DFT results

The reaction O-H* + SiMe3(NMe2) → O-SiMe3* + HNMe2 (SiMe3(NMe2) = (dimethylamino)trimethylsilane) on amorphous MoO3 with 4.1 × 10¹⁴ OH/cm² (model of Mo native oxide) (1.46 nm² periodic slab, gas held at 10 Pa) was studied in transition-state theory on r2SCAN+rVV10 (remark: this method missed its lab check on sticking probabilities; a lower, reacted state exists; an electron probably moves on adsorption; from a constrained structure, not a true saddle; one patch of a glass that a learned potential made; the adsorbed molecule is an ion; with estimated vibrations), where its log10 of the net rate per site in s⁻¹ at 150 °C, ignoring competing reactions equals 2.9, its log10 of the net rate per site in s⁻¹ at 250 °C, ignoring competing reactions equals 1.8, its log10 of the net rate per site in s⁻¹ at 350 °C, ignoring competing reactions equals 1.1 and its log10 of the net rate per site in s⁻¹ at 450 °C, ignoring competing reactions equals 0.6.

the surface step CCCCHO* + O* → CCCCO* + OH* on the (10-11) face of ruthenium was studied in harmonic transition-state theory on rev-vdW-DF2 (remark: this method missed its lab check on barriers), where its log10 of the forward rate constant in s⁻¹ at 200 °C, per site at unit coverages equals -6.0, its log10 of the forward rate constant in s⁻¹ at 300 °C, per site at unit coverages equals -2.5, its log10 of the forward rate constant in s⁻¹ at 400 °C, per site at unit coverages equals 0.0 and its log10 of the reverse rate constant in s⁻¹ at 300 °C, per site at unit coverages equals 2.6.